Computed values

r²SCAN predicts that the O$_{\mathrm{C}}$-P$_{\mathrm{Si}}$ complex in 4H-SiC (ground-state structure at each charge state q) (remark: not checked against measurements) has a lowest principal value of the elastic dipole (positive if it expands the crystal) (charge +2, Fermi level at the valence band top) of -12.1 eV, a middle principal value of the elastic dipole (positive if it expands the crystal) (charge +2, Fermi level at the valence band top) of -2.1 eV and a highest principal value of the elastic dipole (positive if it expands the crystal) (charge +2, Fermi level at the valence band top) of 14.4 eV.
r2SCAN + Landauer transport gives the asymmetric 50.1° grain boundary (2 -3 0)/(-2 8 -7) (Σ39) in fluorite CoSi2 (remark: this method missed its lab check on pure metals' clean boundaries; a lower structure may exist) a specific resistance of 2.05 fΩ m², a mean electron reflection probability (incident from the (2 -3 0) grain) of 62.1 %, a mean electron reflection probability (incident from the (-2 8 -7) grain) of 62.3 % and a Landauer conductance per area of 0.3042 ×10¹⁵ S/m².